Calculated properties

Q: What does r2SCAN give for S on O's site next to Sn on Hf's site in monoclinic HfO2 [P21/c] (charge 0, on the O site with 3 Hf at 2.04 to 2.14 Å) (remark: such values missed their lab check)?
A: The initial-state O 1s core-level shift ΔEB with respect to the perfect crystal for the atom at 5.0 Å from the defect centre is -0.15 eV and the initial-state O 1s core-level shift ΔEB with respect to the perfect crystal for the atom at 5.3 Å from the defect centre is 0.16 eV.

Task: estimate the r2SCAN result for a complex of Ga on the Zr site and La on the Zr site (GaZr–LaZr) in monoclinic ZrO2 [P21/c] (charge -2) (remark: such values missed their lab check).
Answer: initial-state O 1s core-level binding energy shift relative to the pristine crystal for an atom 3.2 Å from the defect center (higher value of 2 inequivalent site types at that distance) -0.38 eV, initial-state O 1s core-level shift ΔEB with respect to the perfect crystal for the atom at 3.3 Å from the defect centre -0.60 eV, initial-state O 1s core-level shift ΔEB with respect to the perfect crystal for the atom at 3.4 Å from the defect centre -1.07 eV, initial-state O 1s core-level shift ΔEB with respect to the perfect crystal for the atom at 3.5 Å from the defect centre -0.38 eV, initial-state O 1s core-level shift ΔEB with respect to the perfect crystal for the atom at 3.9 Å from the defect centre -0.23 eV and initial-state O 1s core-level shift ΔEB with respect to the perfect crystal for the atom at 4.0 Å from the defect centre -0.52 eV